monoclinic ZrO₂, silicon–vacancy complex (SiZr–VO), charge -1, spin 1/2, on the O site with 3 Zr at a mean 2.09 Å, about C1 symmetry, nucleus: Zr with 6 O at 2.03 to 2.31 Å and 1 Si at 2.77 Å, 2.77 Å from the atom with the most spin / r2SCAN on HSE06 geometries / quadrupole coupling eQVzz/h of ⁹¹Zr -32.1 MHz / net spin on the atom (in its Voronoi cell) 0.181 electrons